Within hybrid DFT (HSE06), the C(O)–K(i) pair in α-quartz SiO2 (charge +1, spin 1, about C1 symmetry, nucleus: Si with 3 O at 1.59 to 1.63 Å and 1 C at 1.82 Å, 1.82 Å from the atom with the most spin) is found to have an integrated spin magnetization in the atom's Voronoi volume of 0.035 electrons, a N_s↑ − N_s↓ in the atom's PAW sphere of -0.007 electrons, an integrated p spin density inside the atomic PAW sphere of -0.006 electrons and a N_d↑ − N_d↓ in the atom's PAW sphere of 0.016 electrons.

Pt on Ga's site in wurtzite GaN [P63mc] (charge -1, spin 1, about C3v symmetry, nucleus: Ga with 4 N at 1.93 to 1.95 Å, 6.38 Å from the atom with the most spin, mean of 6 alike) was studied in hybrid DFT (HSE06), where its integrated spin magnetization in the atom's Voronoi volume equals 0.001 electrons and its integrated p spin density inside the atomic PAW sphere equals 0.001 electrons.

Within DD-PBE0 on HSE06 geometries, antisite silicon on the carbon sublattice paired with vanadium at the silicon position in 4H-SiC (4H polytype, charge +2, spin 1/2, on the hexagonal site of C and the hexagonal site of Si, about Cs symmetry, nucleus: Si with 4 C at 1.82 to 1.95 Å and 1 V at 2.42 Å, 2.42 Å from the atom with the most spin, mean of 2 alike) is found to have an integrated spin magnetization in the atom's Voronoi volume of 0.010 electrons.

Within r²SCAN on HSE06 geometries, Ni(C) in diamond (C) (charge -2, spin 1, about C3v symmetry, nucleus: C with 4 C at 1.48 to 1.55 Å, 2.63 Å from the atom with the most spin, mean of 3 alike) is found to have an integrated spin magnetization in the atom's Voronoi volume of -0.005 electrons.

Within DD-PBE0 on HSE06 geometries, the La(Hf)–H(i) pair in ordered Hf0.5Zr0.5O2 [Pc, no. 7] (polar orthorhombic phase, Hf and Zr in alternate (001) planes, charge -1, spin 1/2, about C1 symmetry, nucleus: La with 8 O at 2.23 to 2.96 Å and 1 H at 2.46 Å, part of the defect, 3.43 Å from the atom with the most spin) (remark: this charge is never the stable one) is found to have an integrated spin magnetization in the atom's Voronoi volume of 0.040 electrons.

Within r²SCAN on HSE06 geometries, In(P) in zinc-blende InP [F-43m, no. 216] (charge 0, spin 1, about C3v symmetry, nucleus: In with 4 P at 2.55 to 2.56 Å, 6.48 Å from the atom with the most spin, mean of 6 alike) is found to have an integrated spin magnetization in the atom's Voronoi volume of 0.014 electrons.

Hf on Al's site next to Hf on Al's site in theta-Al2O3 [C2/m] (charge +1, spin 1/2, on the Al site with 6 O at a mean 1.93 Å and the Al site with 6 O at a mean 1.93 Å, about Cs symmetry, nucleus: Hf with 6 O at 2.02 to 2.15 Å, part of the defect and with the most spin, mean of 2 alike) was studied in r²SCAN on HSE06 geometries, where its integrated spin magnetization in the atom's Voronoi volume equals 0.343 electrons.

Cu(Ge) in diamond-cubic Ge (at the measured lattice, charge -1, spin 1, about C3v symmetry, nucleus: Ge with 4 Ge at 2.44 to 2.45 Å, 3.96 Å from the atom with the most spin, mean of 3 alike) was studied in DD-PBE0 on HSE06 geometries (remark: the ground state is unsure; probably depends on the cell's size; sensitive to the k-mesh), where its integrated spin magnetization in the atom's Voronoi volume equals 0.018 electrons.

Within r²SCAN on HSE06 geometries, C on N's site next to C on N's site in Si2N2O [Cmc21] (charge 0, spin 1, about C1 symmetry, nucleus: C with 3 Si at 1.81 to 1.82 Å, part of the defect and with the most spin) is found to have an integrated spin magnetization in the atom's Voronoi volume of 0.831 electrons.

Within hybrid DFT (HSE06), the F(O)–In(Hf) pair in monoclinic HfO2 [P21/c, no. 14] (charge -1, spin 1/2, on the O site with 3 Hf at a mean 2.08 Å, about C1 symmetry, nucleus: Hf with 7 O at 2.06 to 2.24 Å, 4.01 Å from the atom with the most spin) (remark: this charge is never the stable one) is found to have an integrated spin magnetization in the atom's Voronoi volume of 0.015 electrons and a N_d↑ − N_d↓ in the atom's PAW sphere of 0.013 electrons.

Within PBEsol on HSE06 geometries, C(O) in hexagonal La2O3 (charge 0, spin 1, on the O site with 6 La at a mean 2.73 Å, about C2h symmetry, nucleus: La with 7 O at 2.36 to 2.74 Å, 5.14 Å from the atom with the most spin, mean of 4 alike) is found to have an integrated spin magnetization in the atom's Voronoi volume of 0.001 electrons.

The Ga(Si)–Cr(i) pair in diamond cubic Si (charge 0, spin 5/2, about C3v symmetry, nucleus: Si with 4 Si at 2.35 to 2.42 Å and 1 Cr at 2.76 Å, 2.76 Å from the atom with the most spin, mean of 3 alike) was studied in r²SCAN on HSE06 geometries, where its integrated spin magnetization in the atom's Voronoi volume equals 0.060 electrons.

The Al(Zr)–Cl(O) pair in monoclinic ZrO2 [P21/c, no. 14] (charge -1, spin 1/2, on the O site with 3 Zr at a mean 2.09 Å, about C1 symmetry, nucleus: Al with 5 O at 1.82 to 2.03 Å and 1 Cl at 2.33 Å, part of the defect, 4.64 Å from the atom with the most spin) was studied in PBEsol on HSE06 geometries, where its integrated spin magnetization in the atom's Voronoi volume equals 0.000 electrons.

Within DD-PBE0 on HSE06 geometries, the F(O)–La(Zr) pair in zircon-type ZrSiO4 (charge -1, spin 1/2, about Cs symmetry, nucleus: Zr with 7 O at 2.14 to 2.35 Å and 1 F at 2.38 Å, with the most spin) (remark: this charge is never the stable one) is found to have an integrated spin magnetization in the atom's Voronoi volume of 0.731 electrons.

Within DD-PBE0 on HSE06 geometries, As on Ga's site next to a vacancy of Ga in zinc-blende GaAs [F-43m] (charge -2, spin 1/2, about Cs symmetry, nucleus: Ga with 4 As at 2.45 to 2.46 Å, 10.23 Å from the atom with the most spin, mean of 2 alike) is found to have an integrated spin magnetization in the atom's Voronoi volume of 0.008 electrons.

Within r²SCAN on HSE06 geometries, Hg(Si) in β-Si3N4 [P63/m, no. 176] (charge -3, spin 1/2, about Cs symmetry, nucleus: Si with 4 N at 1.65 to 1.77 Å, 2.9 Å from the atom with the most spin, mean of 2 alike) (remark: this charge is never the stable one) is found to have an integrated spin magnetization in the atom's Voronoi volume of -0.001 electrons.